Calculated properties

1. gaseous BH2I, name: iodoborane: ωB97X-D3(BJ) zero-point energy 0.553 eV
2. gaseous TaF2Cl3⁺, doublet, cation of: trichlorodifluorotantalum: ωB97X-D3(BJ) zero-point energy 0.234 eV, lowest harmonic vibrational frequency 24 1/cm, highest normal-mode frequency (harmonic) 766 1/cm
3. gaseous InCl2(NSi2H6)⁻, doublet, anion of: dichloro(disilylamido)indium: ωB97X-D3(BJ) zero-point energy 1.594 eV
4. gaseous GaCl2(OCH2CF3)⁺, doublet, cation of: dichloro(2,2,2-trifluoroethoxo)gallium: ωB97X-D3(BJ) zero-point energy 1.305 eV
5. gaseous AlCl(NEt2), name: chloro(diethylamido)aluminium: ωB97X-D3(BJ) zero-point energy 3.854 eV
6. gaseous TiF4(PH3), name: tetrafluoro(phosphine)titanium: ωB97X-D3(BJ) zero-point energy 0.990 eV
7. gaseous BCl(NEt2)⁻, singlet, anion of: chloro(diethylamido)boron: ωB97X-D3(BJ) zero-point energy 3.888 eV
8. gaseous TaCl4Br⁺, doublet, cation of: bromotetrachlorotantalum: ωB97X-D3(BJ) zero-point energy 0.173 eV, lowest harmonic vibrational frequency 24 1/cm, highest normal-mode frequency (harmonic) 471 1/cm
9. gaseous MeCH=NH⁺, doublet, cation of: ethanimine: ωB97X-D3(BJ) zero-point energy 1.786 eV, lowest harmonic vibrational frequency 166 1/cm, highest normal-mode frequency (harmonic) 3564 1/cm
10. gaseous SnCl2I2⁺, doublet, cation of: dichlorodiiodotin: ωB97X-D3(BJ) zero-point energy 0.106 eV, lowest harmonic vibrational frequency 57 1/cm, highest normal-mode frequency (harmonic) 456 1/cm
11. gaseous ZrCl(NH2)2⁺, singlet, cation of: diamidochlorozirconium: ωB97X-D3(BJ) zero-point energy 1.407 eV, lowest harmonic vibrational frequency 68 1/cm, highest normal-mode frequency (harmonic) 3597 1/cm
12. gaseous RhCp(CO)(OH2), name: aqua(carbonyl)(cyclopentadienyl)rhodium: ωB97X-D3(BJ) zero-point energy 3.205 eV
13. gaseous IrOI2, name: diiodooxoiridium: ωB97X-D3(BJ) zero-point energy 0.117 eV
14. gaseous RhF(OH)⁺, triplet, cation of: fluoro(hydroxo)rhodium: ωB97X-D3(BJ) zero-point energy 0.392 eV
15. gaseous TeO3, name: tellurium trioxide: ωB97X-D3(BJ) zero-point energy 0.215 eV
16. gaseous GeCl3(StBu)⁻, doublet, anion of: (tert-butanethiolato)trichlorogermane: ωB97X-D3(BJ) zero-point energy 3.477 eV
17. gaseous Ge(OH)(OiPr), name: hydroxo(isopropoxo)germanium: ωB97X-D3(BJ) zero-point energy 3.058 eV
18. gaseous GaMe(OiPr), name: isopropoxo(methyl)gallium: ωB97X-D3(BJ) zero-point energy 3.639 eV
19. gaseous TiF4(PH3)⁺, doublet, in loosely held pieces, cation of: tetrafluoro(phosphine)titanium: ωB97X-D3(BJ) zero-point energy 0.973 eV
20. gaseous SiH(NEt2)⁻, doublet, anion of: (diethylamido)hydridosilicon: ωB97X-D3(BJ) (remark: more diffuse functions might bind the anion more) zero-point energy 3.955 eV
21. gaseous Ge(iPr)Cl3⁻, doublet, anion of: trichloro(isopropyl)germane: ωB97X-D3(BJ) zero-point energy 2.643 eV
22. gaseous ReH2⁺, quintet, cation of: rhenium dihydride: ωB97X-D3(BJ) zero-point energy 0.296 eV
23. gaseous AlMe(NH2)⁻, singlet, anion of: amido(methyl)aluminium: ωB97X-D3(BJ) zero-point energy 1.599 eV, lowest harmonic vibrational frequency 43 1/cm, highest normal-mode frequency (harmonic) 3657 1/cm
24. gaseous Lu(OH)⁺, doublet, cation of: hydroxolutetium: ωB97X-D3(BJ) zero-point energy 0.349 eV